First-principles data

| Crystal | Case | Method | Remark | E_b(H) referenced to H interstitial 5.8 Å inside a-InGaZn₄O₇, bound > 0, E_F = midgap of a-InGaZn₄O₇ [eV] |
|---|---|---|---|---|
| O vacancy with added H near the amorphous HfO₂/amorphous InGaZn₄O₇ interface | 0.6 Å into the a-InGaZn₄O₇ from interface 1 | r²SCAN | one site in one model; the defect moves or rebonds away from this site; a lower state of another sort isn't counted; a lower structure may be missing; the passivant doesn't stay bonded at the defect; binding against interstitial H probably comes from the glass's unlike sites, not an attraction; a nearby site is lower; includes a wider rearrangement of the stack; its depth differs with its charge; not checked against measurements | 1.14 |